splitting of chemisorbed Al(C2H5)3F into adsorbed Al(C2H5)3 and a fluorine adatom on Al-terminated Al3Ta(110) by optB88-vdW//rev-vdW-DF2 (remark: the same calculation in rev-vdW-DF2 missed its lab check; only an estimate, as no saddle converged) -> transition-state energy relative to the adsorbed reactant 0.92 eV
interstitial N at the (113) twin boundary of C54-TiSi2, 1.4 solutes/nm², a < b < c setting by r2SCAN meta-GGA -> minimum N-Si distance 1.82 angstrom, minimum N-Ti distance 1.99 angstrom, N solute Bader net charge -2.06 e, dilation normal to the GB plane relative to the clean GB 0.06 angstrom
methylated amorphous SiO2 (a model of SiOCH), with 2.8 Si-CH3 and 1.4 OH per nm², carrying the product of O-H* + Ru(tmm)(CO)3 → O-Ru(CO)3(tmm·H)*, H2 adsorbed, slab cell with a surface area of 1.45 nm² by transition-state theory on r2SCAN+rVV10 (remark: not checked against measurements; one patch of a glass that a learned potential made; the precursor's own reaction is doubtful; the slab may have a lower form) -> log10 of the pre-exponential for desorption of the adsorbed molecule without reaction, in s⁻¹, at 250 °C 12.6, log10(k_des/s⁻¹) for molecular desorption at 150 °C 12.9, log10(k_des/s⁻¹) for molecular desorption at 250 °C 12.9, log10(k_des/s⁻¹) for molecular desorption at 350 °C 12.8, log10(k_des/s⁻¹) for molecular desorption at 450 °C 12.8
gas-phase dissociative ionization e⁻ + SiMe3(OH) → SiMe2(OH) + CH3⁺ + 2 e⁻ by r2SCAN-D4//ωB97X-D3(BJ) (remark: not checked against measurements) -> 0 K thermochemical threshold energy 13.80 eV
bare W(110), surface W atom (bonded to H and 10 W, and to 2 C of the adsorbate; 0.1 Å above the adsorbate-free surface's top heavy atom) beside intact adsorbed acetylacetone (enol), coverage 0.88 per nm² by r2SCAN on r2SCAN+rVV10 geometries -> ground-state QTAIM charge of W 0.19 e, Bader charge of W with the core hole (hole charge included) -0.39 e
interstitial F at the Σ3 (112)[1-10] symmetric tilt grain boundary in fluorite CoSi2, most favorable interstitial site, 1 solute per 1.04 nm² of boundary by r2SCAN meta-GGA (remark: not checked against measurements) -> ΔE for moving the solute from an interstitial site in bulk CoSi2 to the segregation site (negative = downhill) -2.56 eV
Pt(111) (clean surface), MoO2Cl2 adsorbed on a full inhibitor layer of butanethiol (bound by BuSH → C4H9S* + ½ H2; 5.4 per nm²), 1.67 nm² slab cell, gas phase at 10 Pa by transition-state theory on r2SCAN+rVV10 (remark: not checked against measurements; with estimated vibrations) -> log10 θ_mol,eq (fractional, non-reactive) at 400 °C -8.9
Cu in place of one Al atom 4.7 Å below the Al(111) surface by rev-vdW-DF2 (remark: this method missed its lab check on pure metals) -> E_sub (Cu replacing Al, solid Cu and Al as references) -0.07 eV
a regular As-As bond near the interface of Al2O3 on As-terminated In0.5Ga0.5As(001), 1.2 Å into the In0.5Ga0.5As from interface 1, the upper As-terminated (001) face of In0.5Ga0.5As against Al2O3, total charge 0, reaction: among the atoms of As-As + H2O, a step that breaks As-Al and O-H and forms As-H by RPBE (remark: one path at one site in one model; a more direct path may be much lower; not checked against measurements) -> forward activation energy 0.46 eV, ETS − EFS 0.98 eV
loss of one F atom from adsorbed SiHF to the surface, forming SiH* and F*, on Si-terminated WSi2(112) in the tetragonal phase by r2SCAN+rVV10//rev-vdW-DF2 (remark: the same calculation in rev-vdW-DF2 missed its lab check; the surface itself rearranges) -> transition-state energy relative to the adsorbed reactant 0.59 eV
the gas-phase dissociation RuMeCl3 → RuCl3 + CH3 by B2GP-PLYP-D3(BJ)//ωB97X-D3(BJ) (remark: not checked against measurements; a ground state's spin is unsure) -> BDE at 0 K 2.19 eV
Si dangling bond with three C neighbors and an added F atom near the 4H-SiC(0001)/Al2O3 interface, 0.9 Å inside 4H-SiC from interface 1, Al2O3/4H-SiC on the (0001) Si face by HSE06 hybrid DFT (remark: one site in one model; the site was built around H, so may be tight; a lower structure may be missing; not checked against measurements) -> passivation reaction energy Er w.r.t. F2 molecules, with the Fermi energy at the centre of the 4H-SiC band gap (negative values exothermic) -5.68 eV, passivation reaction energy (negative if exothermic) from HF, releasing 1/2 H2 (Fermi level at mid-gap of 4H-SiC) -2.77 eV
Ni2Al3 (P-3m1, No. 164), substitutional C (C_Ni) in the off-centre configuration by r2SCAN meta-GGA -> point-defect relaxation volume from a 180-site supercell calculation -2.6 Å³, separation between the defect atom and its nearest Al neighbour 1.95 angstrom, distance of the C defect atom from the centre of its site 0.69 angstrom, Bader charge on the C point-defect atom -2.74 e
TiO2 in its rutile form, (110) film strained 50% of the way to the lattice of WO2, space group Imma, the ideal rutile cell's axes a ≤ b, single domain at 0 K and fixed strain by DFT-LDA (remark: the same calculation in r2SCAN+rVV10 missed its lab check; undoped rutile TiO2 comes out much too soft) -> ΔD/(ε0 ΔE) normal to the film between E = ±1 MV/cm 80.3, electric-field-induced polarisation normal to the film plane at 1 MV/cm 7.02 μC cm⁻², dielectric energy storage density under a field of 1 MV/cm perpendicular to the film 3.46 J/cm³
neutral H atom interacting with a neutral Sn atom in vacuum, for the lowest-energy unrestricted determinant found by scalar-relativistic CCSD(T) (remark: unlike r2SCAN's) -> twice the total spin projection (2S_z) at 0.8 Å 1
BN (F-43m, No. 216), interstitial hydrogen atom, charge 0, spin 1/2, about C3v symmetry, nucleus: H with 1 N at 1.05 Å and 1 B at 1.31 Å, part of the defect, 1.31 Å from the atom with the most spin by PBEsol on HSE06 geometries -> A_iso(¹H) 34.7 MHz, axial component b of the ¹H hyperfine tensor (with A∥ = a + 2b) 45.5 MHz, atomic spin population (Voronoi partitioning) 0.133 electrons
(100)-oriented HfF4 surface, reaction Hf* + 4 F* + 2 SiCl4(g) → Hf vacancy + HfF2Cl2(g) + 2 SiFCl3(g) at a top Hf atom (originally bonded to 6 F), A = 1.52 nm² per surface cell by HSE06-D3(BJ)//r2SCAN+rVV10 (remark: r2SCAN+rVV10 missed its lab check on which materials etch) -> net reaction energy per atom removed 2.61 eV
diamond(111), with one H on each top C atom, band of the antisymmetric deformation of CH3 bonded to Si (6 modes per cell) at the reacting site after the step C-H* + SiMe3(NMe2) → C-SiMe3* + HNMe2, 0.9 nm² cell by r2SCAN+rVV10 (remark: the product may have lower forms) -> position of the band's lowest-lying mode in the harmonic approximation 1444 cm⁻¹, upper end of the band's harmonic frequency range 1470 cm⁻¹
polar orthorhombic (space group No. 29) HfO2 with Y on 6.25% of cation sites, compensating V_O on 1.56% and uncompensated V_O on 1.56% of O sites, zero stress, single Hf30Y2O62 SQS cell, homogeneous polarization switching with polar and spacer layers interchanged by r2SCAN meta-GGA (remark: the same calculation in r2SCAN+rVV10 missed its lab check; real films switch at far lower fields) -> Ec,int from the path's maximum slope, forward direction 14.8 MV/cm, homogeneous-switching coercive field from the path's steepest slope, backward 9.6 MV/cm
HfO2:Ti (Pca2₁, Ti on 12.5% of cation sites), ε_biax = 0%, (111) film, one Hf28Ti4O64 SQS, monodomain, axes: 1 long, 3 along P (P = 0 in fluorite) by DFT (PBEsol) (remark: not checked against measurements) -> elastic stiffness coefficient c11 (Voigt notation) 323 GPa, elastic stiffness coefficient c22 (Voigt notation) 382 GPa, elastic stiffness coefficient c33 (Voigt notation) 372 GPa, elastic stiffness coefficient c23 (Voigt notation) 117 GPa, elastic stiffness coefficient c13 (Voigt notation) 84 GPa, elastic stiffness coefficient c12 (Voigt notation) 120 GPa
adlayer of acac on Ru(10-11), 0.93 nm² cell, acac: acetylacetonate by r2SCAN+rVV10//rev-vdW-DF2 (remark: not checked against measurements) -> ΔEf per adsorbate at θ = 1.1 nm⁻² (ref. CH4(g), H2O(g), H2(g)) 3.27 eV, ΔEf per adsorbate at θ = 2.2 nm⁻² (ref. CH4(g), H2O(g), H2(g)) 3.57 eV, ΔEf per adsorbate at θ = 3.2 nm⁻² (ref. CH4(g), H2O(g), H2(g)) 4.10 eV, ΔEf per adsorbate at θ = 4.3 nm⁻² (ref. CH4(g), H2O(g), H2(g)) 4.78 eV
Br/Ge(100), coverage 4.7 Br nm⁻², adsorbed on the clean p(2×2) buckled-dimer reconstruction, removal of one surface atom as GeBr4(g), A = 1.28 nm² per surface cell by r2SCAN+rVV10 (remark: not checked against measurements; an upper bound) -> energy of removal at the most favourable site found, using surface ligands where any are needed 4.84 eV
wurtzite AlN (P63mc), Ge on Al's site next to a vacancy of N, in its lowest form at each charge by DD-r2SCAN (remark: its two charges lie on unlike sites or axes; not checked against measurements) -> (1+/0) defect level above the top of the valence band 4.07 eV, shift per unit pressure of the (+1/0) defect level measured from the valence band edge, ET − EV 4 meV/GPa, d(EC − ET)/dp, +1/0 level 40 meV/GPa
cubic Laves phase MgCu2, cell and coordinates from the r²SCAN meta-GGA by r2SCAN meta-GGA -> ballistic conductance per unit area across the (001) plane 0.919 ×10¹⁵ S/m², ballistic conductance per unit area across the (110) plane 0.959 ×10¹⁵ S/m², ballistic conductance per unit area across the (111) plane 0.902 ×10¹⁵ S/m²